| Compound | Space group | System | Functional | Remark | Result |
|---|---|---|---|---|---|
| Hf2ZrIrAu2Al3 | No. 38 | (010) surface, 11.6 Å film | r2SCAN | - | specific surface energy 1.98 J/m2 |
| Cd2Zn3SSe4 | No. 5 | - | r2SCAN | - | average volume per atom 24.3 Å^3/atom |
| Ir7Co | No. 225 | - | r2SCAN | - | mean density of states in a window of roughly ±0.4 eV centred on E_F 0.848 states/eV per atom; spin polarisation near the Fermi level -5.32 %; highest spin moment of any atom 2.269 Bohr magnetons |
| MgCd2SnO4 | No. 38 | neutral antisite Cd on the Mg sublattice, 32-atom cell | r²SCAN+D3(BJ) | - | mean outward relaxation of the nearest neighbours around the defect 0.169 angstrom; greatest distance moved by any host atom 0.193 angstrom |
| YTiSi2O7 | C2 | neutral O vacancy (site 4 of 4), 33-atom cell | HSE06 | - | greatest distance moved by any host atom 0.219 angstrom |
| AgP2BiSe6 | R-3 | sheet, 2 layers | r²SCAN+rVV10 | doubtful | electron effective mass 0.22 m₀ |
| AlOCl | - | neutral Al vacancy in a sheet, 24-atom cell | LDA | - | calculated widest band gap in the vicinity of the Fermi level 4.128 eV; calculated energy of the lowest unoccupied state relative to the highest occupied state 0.000 eV |
| WCuAl | P3112 | (0001) surface, 8.5 Å film | HSE06 | - | calculated band gap 0.00 eV |
| Mn2Ga2Si | No. 164 | (0001) surface, 5.0 Å film | PBEsol | - | specific surface energy 1.79 J/m2 |
| Nb2W3MoC6 | No. 25 | neutral W vacancy (site 3 of 3), 48-atom cell | r2SCAN | - | mean density of states in a window of roughly ±0.4 eV centred on E_F 0.414 states/eV per atom |
| Sr2PdIn2 | - | (001) film, about 11 Å thick (on the ordered crystal's own axes), with Al for the outermost In | TASK | - | work function 2.55 eV |
| Al2PN | No. 8 | (010) surface, 10.4 Å film | PBEsol | - | electron affinity 3.28 eV |
| CdAt2 | No. 166 | neutral Cd self-interstitial, 24-atom cell | HLE17 | - | calculated widest band gap in the vicinity of the Fermi level 1.152 eV; calculated energy of the lowest unoccupied state relative to the highest occupied state 0.000 eV |
| Pd3Te2 | No. 63 | (100) surface, 7.8 Å film | r²SCAN+SOC | doubtful: it includes the strain energy of another functional's geometry | specific surface energy 0.57 J/m2 |
| Y2Pt6Si | No. 166 | - | r2SCAN | - | mean density of states in a window of roughly ±0.2 eV centred on E_F 0.321 states/eV per atom |
| Ag4Al7 | No. 12 | (001) surface, 13.1 Å film | PBEsol | - | calculated band gap 0.00 eV |